According to DFT (LDA), 9R-barium metasilicate (+1.2% biaxial strain in the (11-20) plane) has a computed bandgap energy of 3.29 eV.